Simulation summary

Crystal & System & Functional & Remark & Result \\
\hline
methylated a-SiO$_{2}$ slab modeling SiOCH, bearing 2.8 Si-CH$_{3}$ groups and 1.4 OH groups per nm² & diethyl disulfide adsorbed, lateral cell area: 1.45 nm² & transition-state theory on r2SCAN+rVV10 & not checked against measurements; one patch of a glass that a learned potential made; the slab may have a lower form & Arrhenius activation energy E$_{a}$,des for desorption of the intact molecule, T = 250 °C 0.63 eV; log10 of the prefactor of molecular desorption in s⁻¹ at 250 °C 17.0; log10 of the molecular desorption rate constant in s⁻¹ at 150 °C 9.5; log10 of the molecular desorption rate constant in s⁻¹ at 250 °C 11.0; log10 of the molecular desorption rate constant in s⁻¹ at 350 °C 12.0; log10 of the molecular desorption rate constant in s⁻¹ at 450 °C 12.6 \\
amorphous Si$_{3}$N$_{4}$ film surface with NH$_{2}$ and NH site densities of 4.3 and 4.3 nm⁻², respectively & RuO4 adsorbed on a full inhibitor layer of hexafluoroacetylacetone (enol) (bound by Hhfac + NH2* → C5HO2F6* + NH3; 1.7 per nm²), less one molecule per cell,, lateral cell area: 1.16 nm² & transition-state theory on optB88-vdW//r2SCAN+rVV10 & not checked against measurements; one patch of a glass that a learned potential made; the slab has a lower form; with estimated vibrations & Arrhenius activation energy E$_{a}$,des for desorption of the intact molecule, T = 250 °C 0.74 eV; log10 of the molecular desorption rate constant in s⁻¹ at 150 °C 6.5; log10 of the molecular desorption rate constant in s⁻¹ at 250 °C 8.3; log10 of the molecular desorption rate constant in s⁻¹ at 350 °C 9.4 \\
a-HfO$_{2}$ with a surface OH coverage of 6.7 per nm² & bis(cyclopentadienyl)dimethylhafnium adsorbed on a full inhibitor layer of acetylacetone (enol) (bound by Hacac + OH* → C5H7O2* + H2O; 3.3 per nm²), less one molecule per cell,, lateral cell area: 1.19 nm² & transition-state theory on ωB97M-V//r2SCAN+rVV10 & not checked against measurements; one patch of a glass that a learned potential made; with estimated vibrations & Arrhenius activation energy E$_{a}$,des for desorption of the intact molecule, T = 250 °C 0.61 eV; log10 of the molecular desorption rate constant in s⁻¹ at 150 °C 10.5; log10 of the molecular desorption rate constant in s⁻¹ at 250 °C 11.9; log10 of the molecular desorption rate constant in s⁻¹ at 350 °C 12.9 \\
a-InGaZnO$_{4}$ with a surface OH coverage of 6.9 per nm² & tetrakis(dimethylamido)hafnium adsorbed, lateral cell area: 1.16 nm² & transition-state theory on r2SCAN+rVV10 & not checked against measurements; a lower, reacted state exists; one patch of a glass that a learned potential made; the slab has a lower form & Arrhenius activation energy E$_{a}$,des for desorption of the intact molecule, T = 250 °C 2.70 eV; log10 of the prefactor of molecular desorption in s⁻¹ at 250 °C 23.0; log10 of the molecular desorption rate constant in s⁻¹ at 150 °C -9.2; log10 of the molecular desorption rate constant in s⁻¹ at 250 °C -3.1; log10 of the molecular desorption rate constant in s⁻¹ at 350 °C 1.1; log10 of the molecular desorption rate constant in s⁻¹ at 450 °C 4.1 \\